- thortveitite-type indium disilicate, Sb dopant on an In site (Sb_In), 1/10 substitution: r2SCAN+SOC substitution energy 2.2 eV
- W₂P₃ (No. 12), S dopant on a P site (S_P) (site 1 of 3), 1/18 substitution: r2SCAN+SOC (remark: doubtful: it includes the strain energy of another functional's geometry) substitution energy -0.4 eV
- La₂MnIr₃Si₄ (No. 21), Ge dopant on a Si site (Ge_Si) (site 3 of 3), 1/12 substitution: DFT (r2SCAN) (remark: doubtful: it includes the strain energy of another functional's geometry) substitution energy 0.3 eV
- In₂AlAs₃ (No. 8), Cd dopant on an Al site (Cd_Al), 1/5 substitution: rSCAN (remark: doubtful: it includes the strain energy of another functional's geometry) substitution energy 1.5 eV